Task: estimate the r2SCAN result for Ga3NiPd4Sr2 (No. 115).
Answer: resistivity times mean free path along worst axis 35.7 ×10⁻¹⁶ Ω m²

Q: What does r2SCAN give for As2Ca2Mn2N (No. 139)?
A: The resistivity times mean free path along worst axis is 64.4 ×10⁻¹⁶ Ω m².

Task: estimate the r2SCAN result for Pd6PtAu5 (Cmmm).
Answer: resistivity times mean free path along worst axis 12.7 ×10⁻¹⁶ Ω m²

Q: What does r2SCAN+rVV10 give for Hg2I4Rb2Sn (No. 139)?
A: The resistivity times mean free path along worst axis is 458 ×10⁻¹⁶ Ω m².

Q: What does r2SCAN give for Sc3PTe (P21/m)?
A: The resistivity times mean free path along worst axis is 49.4 ×10⁻¹⁶ Ω m².

Q: What does r2SCAN+rVV10 give for SrPtSb-type AsBaPt?
A: The resistivity times mean free path along worst axis is 79.1 ×10⁻¹⁶ Ω m².

Task: estimate the r2SCAN result for Co2Hf3Zr (No. 26).
Answer: resistivity times mean free path along worst axis 29.2 ×10⁻¹⁶ Ω m²

Task: estimate the r2SCAN result for SSnY2 (No. 160).
Answer: resistivity times mean free path along worst axis 24.9 ×10⁻¹⁶ Ω m²

Task: estimate the r2SCAN result for B4DyV (No. 55).
Answer: resistivity times mean free path along worst axis 69.5 ×10⁻¹⁶ Ω m²

Task: estimate the r2SCAN result for In4LaNi (No. 51).
Answer: resistivity times mean free path along worst axis 34.3 ×10⁻¹⁶ Ω m²

Task: estimate the r2SCAN result for AgAl4Ga (No. 11).
Answer: resistivity times mean free path along worst axis 9.87 ×10⁻¹⁶ Ω m²

Q: What does r2SCAN+U give for CuO6Rh3 (No. 65)?
A: The resistivity times mean free path along worst axis is 113 ×10⁻¹⁶ Ω m².

Task: estimate the r2SCAN result for Mo5Ta4 (No. 139).
Answer: resistivity times mean free path along worst axis 10.6 ×10⁻¹⁶ Ω m²

Q: What does r2SCAN give for AgNi12Sb3 (No. 123)?
A: The resistivity times mean free path along worst axis is 50.7 ×10⁻¹⁶ Ω m² and the spin polarisation of current is 36 %.

Q: What does r2SCAN+rVV10 give for Sb4Sn5Te (No. 71)?
A: The resistivity times mean free path along worst axis is 13.0 ×10⁻¹⁶ Ω m².

Q: What does r2SCAN give for Ba4Au (I41/amd)?
A: The resistivity times mean free path along worst axis is 56.0 ×10⁻¹⁶ Ω m² and the spin polarisation of current is 9 %.